First-principles data

Crystal; Symmetry; Functional; Remark; Result
tungsten sulfoselenide (WSeS); P-6m2, no. 187; r2SCAN+rVV10; -; electron effective mass 0.44 electron masses
HfCrRh14; P4/mmm, no. 123; r²SCAN; -; largest spin moment within a sphere 2.85 μB
Ge(SH)2S; Imm2, no. 44; r2SCAN+rVV10; -; computed least direct gap 1.62 eV
Na2UPuBr8; P2/m, no. 10; r2SCAN+U; -; "field gradient Vzz (Na) 0.61 ×10²¹ V/m²; field gradient's asymmetry (Na) 0.25; quadrupole coupling size (Na) 1.52 MHz; highest NQR line (Na) 0.769 MHz"
NaPd4As3; Imm2; r²SCAN; -; resistivity times mean free path along worst axis 22.2 ×10⁻¹⁶ Ω m²
Ti2V3C4; C2/m; r²SCAN; metallic, and in good metals electrons carry most of the heat; "electronic thermal conductivity by Wiedemann Franz at 300 K 19 W/(m K); bulk over shear modulus 1.48; longitudinal sound speed 9.16 km/s; transverse sound speed 5.46 km/s; mean sound speed 6.04 km/s; Debye temperature 827 K; minimum lattice thermal conductivity 2.4 W/(m K)"
C12H12N2O5; P-1, no. 2; r2SCAN+rVV10; -; volume 9.2 Å³ per atom
CsTlTiSe3; C2/m; r2SCAN+rVV10; -; "electrons per atom (filled shells, Cs 5p) 6.0; band centre from the valence band top (filled shells, Cs 5p) -7.50 eV; electrons per atom (filled shells, Tl 6s) 1.9; band centre from the valence band top (filled shells, Tl 6s) -3.66 eV; electrons per atom (filled shells, Tl 6p) 1.0; electrons per atom (filled shells, Ti 3d) 2.7"
Sr2InPbP; P2_1/m, no. 11; r2SCAN+rVV10; -; "absorption of a small sphere in water (400 to 700 nm) 17 μm²/μm³; absorption of a small sphere in water (700 to 1350 nm) 3.2 μm²/μm³"
La2Y2CSb2; I4/mmm, no. 139; r2SCAN+rVV10; -; "unscreened plasma energy of free electrons 2.81 eV; least unscreened plasma energy over polarisations 2.56 eV; lowest plasmon 13.85 eV; sunlight absorbed by an opaque piece 60 %; daylight through a 10 nm film 43 %; width of hyperbolic range 0.00 eV"
BaCuGe; P213; r²SCAN; -; volume 25.2 Å³ per atom
Ge3Si; P-4m2; r2SCAN shifted to the HSE06 gap; -; "computed onset above band gap 0.76 eV; onset of direct absorption at 10 per μm 2.31 eV; direct absorption at 589 nm 4.0 per μm; efficiency of an ideal solar cell 0.5 μm thick by direct absorption 16.9 %"